Calculated properties

LAK on r²SCAN geometries predicts that an O atom (bonded to 1 In and 3 Zn; 2.86 Å from the defect) at an O vacancy holding one H (charge +1; as H on metal; the missing O was bonded to 2 In and 2 Zn; nearest metals Zn at 2.0 Å, Zn at 2.0 Å, In at 2.1 Å, Zn at 3.2 Å and Ga at 3.3 Å) in InGaZnO4 quenched into the amorphous state at 270 K ps⁻¹ (remark: such values missed their lab check; a learned potential made the glass; includes a lasting rearrangement of the glass) has a ¹⁷O C_Q of -3.51 MHz.